DFT results

crystal & symmetry & system & functional & remark & result \\
\hline
Cs2Si2Se5 & I-42m & - & HSEsol & - & magnetic moment per atom 0.00 μB/atom \\
F$_{12}$MnSb$_2$ & P-1, no. 2 & - & DFT (PBE) & - & calculated density 3.44 g/cm3; ΔE vs. competing phases 8 meV atom⁻¹; cohesion energy 3.82 eV per atom \\
BrIn & Cmcm, no. 63 & - & an optimally tuned hybrid (PBE-based, with a spin-orbit correction) & - & calculated smallest vertical gap minus fundamental gap at the optimally tuned hybrid level 0.40 eV \\
LaPb$_2$Rh & Cmcm, no. 63 & - & DFT (PBE) & - & enthalpy of formation -0.49 eV per atom \\
Sr3Al2Te2O12 & P-4m2 & - & r2SCAN meta-GGA & - & mean atomic volume 11.8 Å³ per atom \\
Cu$_2$FeMnS$_4$ & Pm, no. 6 & - & r2SCAN meta-GGA & - & enthalpy of formation -0.59 eV per atom \\
Hf$_2$PdTe$_2$ & I4/mmm, no. 139 & - & r²SCAN+rVV10 & the magnetic order is undecided & largest site-resolved magnetic moment 0.24 Bohr magnetons; saturation magnetic polarisation J$_s$ 0.00 T; absolute spin polarisation at the Fermi level 0.0 %; E(lowest non-FM order) − E(FM) -2.6 meV per magnetic atom \\
Ba$_4$S$_5$Sn & R-3m, no. 166 & - & r2SCAN meta-GGA & - & mean atomic volume 31.5 Å³ per atom \\
PuRu2Si2 & I4/mmm & - & DFT (PBE) & - & largest site-resolved magnetic moment 4.93 Bohr magnetons; saturation magnetic polarisation J$_s$ 0.72 T; absolute spin polarisation at the Fermi level 69 %; E(lowest non-FM order) − E(FM) 47 meV per magnetic atom \\
B$_4$EuOs$_4$ & P4$_2$/nmc, no. 137 & - & DFT (PBE) & - & calculated density 14.52 g/cm3; ΔE vs. competing phases 154 meV atom⁻¹; cohesion energy 6.89 eV per atom; DOS at the Fermi level 1.00 per eV per atom \\
BeFe$_2$Si & Fm-3m, no. 225 & nonmagnetic calculation & r2SCAN meta-GGA & - & calculated density 6.50 g/cm3; cohesion energy 4.58 eV per atom; DOS at the Fermi level 1.062 per eV per atom \\
NaTl2InF6 & Fm-3m & - & r²SCAN with spin-orbit coupling & - & valence-band-edge spin splitting calculated with r²SCAN 0.000 meV; valence-band-edge Rashba constant calculated with r²SCAN 0.00 eV Å; r2SCAN spin splitting at the conduction band minimum 0.000 meV; α$_R$ (CBM, r2SCAN) 0.00 eV Å; ΔE$_{valley}$ (VBM, r2SCAN) 0.000 meV \\